Simulation summary

## Sr2RuPbO6 in P4/mmm
DFT-HSE06 results
theoretical electronic band gap: 0.0 eV

## MnRhAsO in Pmmn, ↑↑ spin arrangement
GAM results
theoretical electronic band gap: 0.0 eV

## MgSc2N in P63/mmc
DFT-HSE06 results
theoretical electronic band gap: 0.0 eV

## Ag<sub>4</sub>AlSnSb<sub>2</sub> in P-4m2
DFT-HSE06 results
theoretical electronic band gap: 0.0 eV